First-principles data

Q: What does r²SCAN+rVV10 give for a surface O atom (bonded to 2 H and Hf; accepting an H bond from O, donating an H bond to Se; 0.2 Å above the adsorbate-free surface's top heavy atom) beside reacted H2Se (split into HSe (on Hf) and H (on O)) on hydroxylated monoclinic HfO2(-111), with 2.3 terminal OH and 2.3 bridging OH per nm² (coverage 0.76 per nm²) (remark: other products may be lower)?
A: The distance from O to its nearest bonded H neighbour is 0.96 Å, the length of the longest oxygen–hydrogen bond is 1.03 Å, the oxygen–hafnium bond length is 2.24 Å, the H-bond distance as acceptor, measured to the H on the donor O is 2.18 Å and the donated H-bond length (H···Se) is 2.10 Å.